an isolated pair of neutral B and Cs atoms, lowest electronic state found by scalar-relativistic r²SCAN => ΔE from the lowest to the next-lowest electronic configuration found at R = 1 Å 0.05 eV, ΔE from the lowest to the next-lowest electronic configuration found at R = 1.1 Å 0.35 eV, ΔE from the lowest to the next-lowest electronic configuration found at R = 1.2 Å 0.46 eV, ΔE from the lowest to the next-lowest electronic configuration found at R = 1.3 Å 0.52 eV, ΔE from the lowest to the next-lowest electronic configuration found at R = 1.4 Å 0.60 eV, ΔE from the lowest to the next-lowest electronic configuration found at R = 1.5 Å 0.78 eV
dissociation of SiCl3N(CH3)2* into SiCl2N(CH3)2* and Cl* on Si-terminated hexagonal MoSi2(10-11) by harmonic transition-state theory on optB88-vdW//rev-vdW-DF2 (remark: the same calculation in rev-vdW-DF2 missed its lab check on barriers; the saddle is mainly another motion than the bond's breaking) => log10(k1/s⁻¹), forward step, T = 200 °C 3.2, log10(k1/s⁻¹), forward step, T = 300 °C 4.5, log10(k1/s⁻¹), forward step, T = 400 °C 5.5, log10 of the reverse rate constant in s⁻¹ at 300 °C, per site at unit coverages -2.5, log10 of the reaction probability per gas-surface collision at 300 °C -6.3
InGaZnO4 (P2/m), Mn on Ga's site, with its cations ordered, net spin 3 μB at charge +1 and 4 μB at charge 0 by r²SCAN + one-dimensional multiphonon theory with HSE06 coupling (remark: other routes probably dominate; such values missed their lab check badly, and real capture can be far faster) => electron capture cross section by direct multiphonon emission at 300 K for the defect in charge state +1 1.6e-15 cm²
NbF3 adsorbed on Si-terminated NbSi2(10-12) by rev-vdW-DF2 (remark: the surface itself rearranges; some starts fell apart, so it may be short-lived) => vibrational zero-point energy change accompanying adsorption 0.04 eV, net atoms-in-molecules (AIM) charge of the adsorbate -0.30 e, Δφ on adsorption at 1.53 nm² per adsorbate 0.33 eV, highest harmonic vibrational frequency of the adsorbate 608 cm⁻¹